Simulation summary

HSE run on Ba3LaS4 in P2/c finished: calculated energy band gap = 0.00 eV
GGA-PBEsol run on Heusler ZrCo2Al, Ga incorporated on the Al sublattice, substitution level 1/8 finished: density of electronic states g(E) within roughly 0.4 eV on either side of the Fermi level = 0.590 states/eV per atom, spin polarization ratio near the Fermi energy = 33.87 %, net spin magnetic moment per cell = 7.84 μ_B, largest single-site spin moment (m_max) = 0.577 μ_B